{"compound": "La6Ag2Zn", "space_group": "P-3m1, no. 164", "method": "r2SCAN", "absorptive part of the interband relative permittivity at 0.5 eV": 94, "absorptive part of the interband relative permittivity at 0.75 eV": 49, "absorptive part of the interband relative permittivity at 1 eV": 34, "absorptive part of the interband relative permittivity at 1.25 eV": 32, "absorptive part of the interband relative permittivity at 1.5 eV": 28, "absorptive part of the interband relative permittivity at 2 eV": 20}
{"compound": "La4Au9Al13", "space_group": "P-6m2", "method": "r2SCAN", "shortest Au–Al bond length [Å]": 2.55, "shortest La–Au bond length [Å]": 3.23}
{"compound": "BaPb3O4", "space_group": "P-62c, no. 190", "method": "r2SCAN shifted to the HSE06 gap", "static index of refraction (electronic only)": 2.27, "electronic dielectric constant": 5.15, "index of refraction n for 589 nm light": 2.40, "birefringence Δn at long wavelengths": 0.021, "birefringence (λ = 589 nm)": 0.019, "Abbe's number": 12}
{"compound": "FrRh(SO4)2", "space_group": "P-1, no. 2", "method": "r2SCAN", "E_above_hull [meV atom⁻¹]": 0.0, "density ρ [g/cc]": 4.72, "energy of formation including the spin-orbit interaction [eV/atom]": -1.480}